DFT results

Calculations on F interstitial in amorphous In-Ga-Zn-O (In:Ga:Zn = 1:1:2) (q = -1, Zn–F–In bridging fluoride, 2.01 Å to Zn and 2.15 Å to In) with r2SCAN meta-GGA (remark: a learned potential made the glass) yield a highest harmonic wavenumber of the defect's atoms, with the host held of 391 cm-1 and a Bader charge of that F of -0.80 e.
Calculations on the removal of one surface atom as TiF4(g) on anatase-phase TiO₂(001) slab, bare at the start, after O → 2 F replacement at 7.0 O sites per nm² (1.28 nm² surface cell) with RPBE//r²SCAN+rVV10 (remark: not checked against measurements; an upper bound; the starting surface has a lower form) yield a removal energy (at the easiest site found, with any ligands taken from the surface) of 0.96 eV.
With harmonic transition-state theory on RPBE//rev-vdW-DF2, we obtain for RhH(CO)₄* dissociation to Rh(CO)₄* + H* on O/Rh(111) with 7.9 O atoms/nm² (surface cell area 1.01 nm²) (remark: a ligand is bound by another atom than usual; the layer rearranges into a higher form than its reference, and a lower one may exist; an adsorbed state may be short-lived; it may split as it lands; the search may have missed a lower arrangement of the layer; the saddle is mainly another motion than the bond's breaking; may be too fast, as any rise to the separated fragments isn't counted; the reactant is unbound in this method, so this means little) a log10 of the forward rate constant in s⁻¹ (200 °C) of 12.7, a log10 of the forward rate constant in s⁻¹ (300 °C) of 13.0 and a log10 of the forward rate constant in s⁻¹ (400 °C) of 13.1.
Calculations on an O atom (bonded to 2 Ga and 1 Zn; 2.96 Å from the defect) at an O vacancy with one H 3.7 Å away (charge -1; as H on metal; the missing O was bonded to 1 Ga and 3 Zn; the metals nearest to the vacant site are Ga at 1.3 Å, Ga at 1.7 Å, Zn at 2.3 Å, Zn at 3.3 Å and Zn at 3.4 Å) in amorphous In-Ga-Zn oxide (In:Ga:Zn = 1:3:6) with LAK on r²SCAN geometries (remark: such values missed their lab check; a learned potential made the glass; metals trap two of the electrons, and in HSE06 such forms are almost never as stable as charge +1; the sign means little, as η is near 1) yield a quadrupole coupling C_Q of ¹⁷O of 3.00 MHz.
Calculations on a defect pair of Hf-site Lu and Hf-site Ta (Lu(Hf)–Ta(Hf)) in monoclinic HfO₂ (charge -1, spin 1/2, about C1 symmetry, nucleus: Lu with 7 O at 2.15 to 2.35 Å, part of the defect, 3.3 Å from the atom with the most spin) with DD-PBE0 on HSE06 geometries yield a net spin on the atom (in its Voronoi cell) of 0.001 electrons.
Calculations on a regular silicon–nitrogen bond near the interface of Si₃N₄ on the polar faces of Al₀.₂₅Ga₀.₇₅N (1.1 Å into the amorphous Si3N4 from interface 2, the N face, (000-1), of Al0.25Ga0.75N against Si3N4, total charge 0, reaction: Si-N + HF → Si-F + H-N) with RPBE (remark: one path at one site in one model; the bonds that change differ from those named; may include a change elsewhere in the stack; not checked against measurements) yield a forward barrier of 3.32 eV, a reverse barrier of 2.96 eV and a reaction energy (final less initial state) of 0.37 eV.
With TASK on r²SCAN geometries, we obtain for α-Ga₂O₃ (R-3c) with a 3.12% Ta fraction on the Ga sublattice (1.3×10²¹ cm⁻³) (neutral dopant array, unrelaxed cell (undoped r2SCAN lattice), site symmetry 1, SOC off) (remark: the same calculation in HSE06 missed its lab check; another form is close in energy, and other methods may prefer it; dopant states pin the Fermi level, so the carrier count is an estimate) a computed change in the band gap on doping (between the host-like band edges) of 0.092 eV.
With r²SCAN on HSE06 geometries, we obtain for C on N's site next to Mg on B's site in BN (space group F-43m) (charge -1, spin 1/2, about C3v symmetry, nucleus: N with 4 B at 1.54 to 1.58 Å, 2.33 Å from the atom with the most spin, mean of 3 alike) a quadrupole coupling eQVzz/h of ¹⁴N of -0.21 MHz and a net spin on the atom (in its Voronoi cell) of 0.054 electrons.
With r²SCAN molecular dynamics, we obtain for one impact of a neutral 25 eV Kr atom on initially bare Si(100), with buckled dimers (p(2×2)), after adding 13.5 F per nm² (incident along the normal, on a line that passes 0.72 Å from F 1.0 Å above the top and 1.81 Å from Si 0.2 Å below the top, slab at 0 K, depths below the host's highest atom, negative above it) (remark: one trajectory, not a mean) a depth of the projectile (at 1.3 fs) of -4.28 Å, a depth of the projectile (at 9.8 fs) of -3.63 Å, a depth of the projectile (at 18.5 fs) of -2.98 Å, a depth of the projectile (at 27.7 fs) of -2.34 Å, a depth of the projectile (at 29.8 fs) of -2.21 Å and a depth of the projectile (at 40.2 fs) of -1.70 Å.
Calculations on the transition state of the gas-phase oxidative addition Ir(hfac)(CO)2 + N2H4 → Ir(hfac)(NH2)2(CO)2 (singlet path; hfac: hexafluoroacetylacetonate) with ωB97X-D3(BJ) (remark: spin-contaminated) yield a N-N distance (breaking bond) of 2.04 Å, a N-N Mayer bond order (breaking bond) of 0.56, a Ir-N distance (shorter forming bond) of 2.00 Å, a Ir-N Mayer bond order (shorter forming bond) of 0.80, a Ir-N distance (longer forming bond) of 2.23 Å and a Ir-N Mayer bond order (longer forming bond) of 0.50.
Calculations on the reaction SiClCH3* → SiCH3* + Cl* on Si-terminated Mo5Si3(110) with harmonic transition-state theory on r²SCAN+rVV10//rev-vdW-DF2 (remark: the same calculation in rev-vdW-DF2 missed its lab check on barriers) yield a log10 of the forward rate constant in s⁻¹ (200 °C) of 4.4, a log10 of the forward rate constant in s⁻¹ (300 °C) of 5.9, a log10 of the forward rate constant in s⁻¹ (400 °C) of 6.9 and a log10 of the backward rate constant in s⁻¹ (300 °C, per site at unit coverages) of 2.0.
With transition-state theory on r²SCAN+rVV10, we obtain for the reaction NH3(g) → NH2* + H* (dissociative adsorption) at the two atoms of one dimer (bare C and bare C) on otherwise H-covered diamond(001)-2×1 (1.01 nm² cell) (remark: this method missed its lab check on barriers) a log10 of the rate of crossing the barrier in s⁻¹ (from the gas at 1 Torr, per free site, 700 °C) of 0.5, a log10 of the rate of crossing the barrier in s⁻¹ (from the gas at 1 Torr, per free site, 900 °C) of 1.0 and a log10 of the rate of crossing the barrier in s⁻¹ (from the gas at 1 Torr, per free site, 1100 °C) of 1.3.